First-principles data

formula	symmetry	functional	theoretical band gap [eV]
Ba6N3H2I	P-3m1	HSE06	1.96
K3AmF7	Cm	HSE06	3.53
BiAuO2	#11	r2SCAN	1.31
Cs2PCl7	Fm-3m	HSE06	1.88